compound; symmetry; system; theory; remark; result
CrFeCo4; P-1; -; DFT (PBEsol); doubtful; "near-Fermi-level density of states (DOS, window half-width ≈ 0.4 eV) 1.301 states/eV per atom; DOS spin polarization near E_F 3.34 %; largest atomic spin magnetic moment 1.165 μB; CrCo2–FeCo2 mixing energy (Cmcm endmembers as reference) -19.21 meV atom⁻¹"
antiperovskite Sr3GeO; No. 62; Sb_Ge center, Sb doping level: 12.5%; BLYP; -; "calculated max. energy gap near E_F 0.318 eV; calculated E_LUMO − E_HOMO 0.000 eV"
FeTlF6; No. 148; neutral F_i center, 32-atom supercell, referenced to the pure elements; hybrid DFT (HSE06); doubtful: it includes the strain energy of another functional's geometry; defect formation enthalpy ΔH_f 1.6 eV
HMnCl3; -; In_Mn center in a sheet, 1 in every 6 substituted; DFT (LDA); "not the ground state; doubtful"; ionisation energy 5.7 eV
Ga2Rh3La; No. 191; neutral V_Ga center, 36-atom supercell, referenced to the pure elements; hybrid DFT (HSE06); doubtful: it includes the strain energy of another functional's geometry; defect formation enthalpy ΔH_f 3.1 eV
(100)-oriented Tl3Cs2Cl5 surface; No. 12; thickness t = 20.0 Å; DFT (r2SCAN); -; E_vac − E_CBM 2.1 eV
NiSbO2; No. 20; -; DFT (r2SCAN); doubtful: it includes the strain energy of another functional's geometry; formation energy -1.0 eV/atom
(100)-oriented AlPdCaSi2 surface; No. 119; thickness t = 4.1 Å; DFT (r2SCAN); -; near-Fermi-level density of states (DOS, window half-width ≈ 0.2 eV) 0.232 states/eV per atom
Zr4HfN; No. 2; -; PET-OMAD-S (machine-learned potential); -; lowest zone-center optical phonon frequency (negative if imaginary) 76.18 1/cm
MgSc2InN; P4/mmm; neutral H interstitial, 30-atom cell, from the pure elements; BEEF-vdW; doubtful: it includes the strain energy of another functional's geometry; defect formation enthalpy ΔH_f 0.3 eV
AlZn3Ca2; No. 194; -; DFT (LDA); -; calculated bandgap 0.0 eV
(11-20)-oriented Al3AgNi surface; No. 160; thickness t = 8.5 Å; HSE12s; -; calculated bandgap 0.0 eV
Ag5Al3; C2/m; -; DFT (r2SCAN); -; "unit-cell edge length a 11.87 Å; b-axis lattice constant 2.946 Å; c 9.492 Å"
ordered Mg0.5Cd0.5S0.5Se0.5; No. 8; Na_Mg center (next to 1 S and 3 Se), 1 in every 8 substituted; DFT (r2SCAN); -; ΔE_sub 2.3 eV
iron monosilicide; -; (110) surface slab, approximately 14 Å thick; HISS; -; work function Φ 4.8 eV
ZnTiO3; P-1; (010) surface, 9.7 Å film; hybrid DFT (HSE06); -; E_vac − E_CBM 3.2 eV